First-principles data

InRhO3 perovskite by HSE → lattice parameter a 5.402 Å, b 7.686 Å, cell parameter along the c axis 5.241 Å, theoretical density 8.113 g/cm³, mean nearest-neighbour distance 2.049 Å, shortest interatomic contact 2.011 Å
PtGeS2Se (C2/m), neutral vacancy on the S sublattice (V_S) (2-fold site), 30-atom cell, μi = μi(pure element) by rVV10 → E_form 1.90 eV
rock-salt ZnS (Fm-3m) by GGA-PBEsol → calculated band gap 0.00 eV [experimental value: ZnS (sphalerite, F-43m): band gap = 3.6 eV]
La2Cu4ZnSi3 (C222), substitutional As on the Si site (As_Si) (4-fold site), 1 out of 9 by r²SCAN → substitution energy E_sub -0.51 eV
calcium titanate-type MgAl2O4, substitutional P on the Mg site (P_Mg), x_P = 25% by HSE → calculated largest Eg near the Fermi energy 2.513 eV, calculated energy separation between the highest filled and lowest empty states 2.513 eV, total spin moment ms of the cell 1 Bohr magnetons, max. atomic spin moment ms 0.254 Bohr magnetons
Mg2ZnIn8 (P4/mmm), neutral Zn-on-Mg antisite (Zn_Mg), 33-atom supercell by GGA-PBEsol → average outward relaxation of the first-neighbor shell around the defect -0.032 Å, largest displacement magnitude among host-lattice atoms 0.068 Å
Hf3RhPd2Al3 (P-62m) by GGA-PBEsol → D(E) averaged from about 0.2 eV below to about 0.2 eV above EF 0.586 states/eV per atom, stiffness matrix element C11 216.0 GPa, stiffness matrix element C12 109.2 GPa, stiffness matrix element C13 159.8 GPa, stiffness matrix element C33 139.3 GPa, stiffness matrix element C44 89.20 GPa
TiRhCu(110) surface (I4mm), film thickness 8.9 Å by HSE03 → D(E) averaged from about 0.2 eV below to about 0.2 eV above EF 0.572 states/eV per atom
NbPdGe (P-62m) by r²SCAN → D(E) averaged from about 0.4 eV below to about 0.4 eV above EF 0.691 states/eV per atom
Zr3TaSe7Te (Cm), sheet, 2 layers by r2SCAN+rVV10 → energy of cleavage 0.33 J/m2
CoCuSn4 (R-3m) by SOGGA → D(E) averaged from about 0.2 eV below to about 0.2 eV above EF 0.434 states/eV per atom
LaRuRhAs2 (I-4m2) by GGA-PBEsol → D(E) averaged from about 0.4 eV below to about 0.4 eV above EF 0.597 states/eV per atom
Ba2ScBiO2Te3 (Cm) by r²SCAN → conduction-band effective mass 0.82 m0
SbAlTe3 (P-1) by WC (remark: doubtful: it includes the strain energy of another functional's geometry) → heat of formation -0.13 eV per atom
Nb2Rh3Ni3 (Pmmm), neutral Ni-on-Rh antisite (Ni_Rh) (site 1 of 3), 32-atom supercell by rev-vdW-DF2 → D(E) averaged from about 0.4 eV below to about 0.4 eV above EF 0.581 states/eV per atom
Ba3In2Bi4(010) surface (C2/m), film thickness 4.9 Å by PET-OMAD-S (machine-learned potential) → surface formation energy 0.46 J/m2
Cd2Cu3Si (P6_3/mmc) by MACE-MPA-0 (machine-learned potential) → volume 15.0 Å³ per atom
Ti2WCo3Ge3 (Amm2) by MACE-MPA-0 (machine-learned potential) → bulk modulus K 207 GPa
Zr5Ta3C4 (Cm) by HSE12s → volume 15.7 Å³ per atom
Zr5TaSi4 (P4/m), neutral interstitial H (H_i), 30-atom cell, μi = μi(pure element) by r2SCAN+SOC (remark: doubtful: it includes the strain energy of another functional's geometry) → E_form -0.94 eV
wurtzite CdSe(10-10) surface, film thickness 7.5 Å by vdW-DF2 (remark: doubtful: it includes the strain energy of another functional's geometry) → surface formation energy 0.33 J/m2
Ti5In2Bi(100) surface (I4/mmm), film thickness 4.2 Å by GGA-PBEsol → calculated band gap 0.00 eV
TiNb2Zn6 (P6/mmm), (10-10) surface, 18.9 Å film by WC → work function φ 4.36 eV
W2MoVSe8 (Pmm2), substitutional Nb on the W site (Nb_W) (site 2 of 2), 1 out of 4 by LDA → D(E) averaged from about 0.4 eV below to about 0.4 eV above EF 0.503 states/eV per atom
TaW4MoN6 (P3m1), neutral vacancy on the W sublattice (V_W) (site 3 of 4), 48-atom supercell by r²SCAN → D(E) averaged from about 0.4 eV below to about 0.4 eV above EF 0.562 states/eV per atom
Ir3InAl2(110) surface (P4/mmm), film thickness 6.3 Å by r2SCAN+rVV10 (remark: doubtful: it includes the strain energy of another functional's geometry) → surface formation energy 2.33 J/m2
Ag7Al (P-1), neutral vacancy on the Ag sublattice (V_Ag) (site 3 of 4), 24-atom supercell by r2SCAN+rVV10 → D(E) averaged from about 0.4 eV below to about 0.4 eV above EF 0.270 states/eV per atom
Zn2InAsN4 (Pmn2_1) by GGA-PBEsol → G_VRH 75.31 GPa, Hill-averaged Young's modulus 195.2 GPa, Γ-point frequency of the computational cell's topmost phonon branch 742.0 cm-1, νH 0.296, polycrystalline longitudinal elastic wave velocity vl 6.405 km/s, speed of sound (shear waves, polycrystal) 3.449 km/s
Ba2AuSn3 (Fmmm), Pd substituting for Au, 1 in 4 by HSE → D(E) averaged from about 0.4 eV below to about 0.4 eV above EF 0.316 states/eV per atom
AlCo7Si8 (P1), well-separated dopants by BEEF-vdW → calculated energy separation between the highest filled and lowest empty states 0.000 eV
Cu3Zn (C2/m), neutral vacancy on the Cu sublattice (V_Cu) (site 1 of 3), 32-atom cell, Zn-rich growth conditions by PET-OMAD-S (machine-learned potential) → E_form 0.88 eV
Hf2CN(100) surface (P4/nmm), film thickness 6.4 Å by r²SCAN → surface formation energy 3.50 J/m2